Computed values

When InGa3P4 (R3m) (+2.4% biaxial strain in the (11-20) plane) is calculated with DFT (PBEsol), the mean electron effective mass is 0.08 m_e. We ran PBEsol+U on tetragonal Cu1 Na1 O1 (I4/mmm) and found that its mean electron effective mass is 0.62 m_e. When ilmenite-type LiNbO₃ (R-3) is calculated with vdW-DF-cx (remark: doubtful), the mean electron effective mass is 2.28 m_e. When monoclinic O5 Sn1 W1 (Pm) (uniaxial strain ∥ [001]: +1.2%) is calculated with DFT (PBEsol) (remark: doubtful: the gap is so narrow that the bands may be inverted), the mean electron effective mass is 0.44 m_e. We ran DFT (LDA) on Pb2ZrTiO6 (P4mm) (+2.4% biaxial strain in the (001) plane, other dimensions held) and found that its mean electron effective mass is 0.89 m_e. When trigonal Mg3 S5 Se1 Zn3 (P3m1) (uniaxial strain ∥ [11-20]: -0.75%) is calculated with DFT (PBE), the mean electron effective mass is 0.20 m_e. When rhombohedral Al1 In1 O3 (R3c) is calculated with DFT (PBEsol), the mean electron effective mass is 0.28 m_e. When orthorhombic In1 N3 Sc2 (Cmcm) is calculated with DFT (PBEsol), the mean electron effective mass is 0.53 m_e. We ran DFT (PBE) on KCr3O8 (C2/m) (+2% uniaxial strain along [001]) and found that its mean electron effective mass is 1.13 m_e. In experiments on CuAlS2 (I-42d), the electron mass is 0.12 m_e (single crystal, exciton reflectivity analysis). We ran DFT (PBE) on chalcopyrite CuAlS₂ (I-42d) and found that its mean electron effective mass is 0.21 m_e. When Ca₃AsI₃ perovskite is calculated with DFT (LDA), the mean electron effective mass is 0.29 m_e. When trigonal ordered Ge₀.₂₅Si₀.₇₅ (P3m1) (P = 0.5 GPa) is calculated with TPSS, the mean electron effective mass is 0.28 m_e. When YCl3 (P63/m) (at 1 GPa) is calculated with vdW-DF-C09, the mean electron effective mass is 1.17 m_e. We ran rev-vdW-DF2 on demicheleite-(I) (BiSI) (Pnma) (uniaxial strain ∥ [100]: -4.5%) and found that its mean electron effective mass is 0.34 m_e. When Pb4Mg4S7Se (Cm) is calculated with DFT (LDA), the mean electron effective mass is 0.75 m_e. When monoclinic ordered Ge₀.₅Si₂.₅N₄ (Pm) is calculated with GFN1-xTB (tight binding), the mean electron effective mass is 0.89 m_e. When tetragonal BaO₂ (I4/mmm) is calculated with DFT (r2SCAN), the mean electron effective mass is 0.55 m_e. When trigonal ordered Cd₀.₅Zn₀.₅Te (P3m1) ((0001) in-plane biaxial strain of +1.5%, no out-of-plane cell relaxation) is calculated with DFT (PBE), the mean electron effective mass is 0.06 m_e. We ran revPBE+D3(BJ) on orthorhombic ordered Mg₀.₂₅Cd₀.₇₅S₀.₅Se₀.₅ (Amm2) ((010) plane strained biaxially by +1.2%) and found that its mean electron effective mass is 0.14 m_e. We ran DFT (PBE) on Ce2ZrO6 (Immm) (+0.5% biaxial strain in the (100) plane) (remark: doubtful) and found that its mean electron effective mass is 5.19 m_e. We ran DFT (r2SCAN) on trigonal Al2 As1 In1 Sb2 (P3m1) (P = 6 GPa) and found that its mean electron effective mass is 0.11 m_e. When orthorhombic ordered Zr₀.₅Ti₀.₅O₂ (Pmmn) is calculated with DFT (r2SCAN), the mean electron effective mass is 1.03 m_e. When a nanosheet of Ge1 Se1 is calculated with DFT (PBE), the mean electron effective mass is 0.09 m_e. When rhombohedral Ag2 Hf1 S6 W1 (R3) is calculated with rev-vdW-DF2 (remark: doubtful: the gap is so narrow that the bands may be inverted), the mean electron effective mass is 0.51 m_e. In the lab, Si3N4 (amorphous) shows an electron mass of 0.5 m_e (film, approximate value). When spinel Si₃N₄ is calculated with DFT (PBEsol), the mean electron effective mass is 0.38 m_e. We ran DFT (PBEsol) on orthorhombic ordered Ba₀.₅Sr₀.₅Hf₀.₅Ti₀.₅O₃ (Pmmm) (uniaxial strain ∥ [001]: +0.75%) and found that its mean electron effective mass is 0.65 m_e. We ran WC on GaAl3N4 (P-43m) (+5.4% shear strain between [001] and [110]) (remark: doubtful: the result may have an error that comes from the set-up or the analysis) and found that its mean electron effective mass is 0.43 m_e. We ran PBE+D3(BJ) on trigonal Mg2 O4 Si1 (P-3m1) (uniaxial strain ∥ [0001]: -1%) and found that its mean electron effective mass is 0.40 m_e. We ran DFT (PBEsol) on a sheet of Ga6TeSe2S3 (-1.6% uniaxial strain along a shortest lattice vector) and found that its mean electron effective mass is 0.19 m_e. We ran DFT (PBE) on HfGeO4 (Cmmm) (-1% biaxial strain in the (001) plane) and found that its mean electron effective mass is 0.36 m_e. When trigonal Mg1 O3 Zn2 (P3m1) (P = 8 GPa) is calculated with DFT (r2SCAN), the mean electron effective mass is 0.26 m_e. When monoclinic O4 Sn3 Sr1 (Cm) is calculated with DFT (PBE), the mean electron effective mass is 0.67 m_e.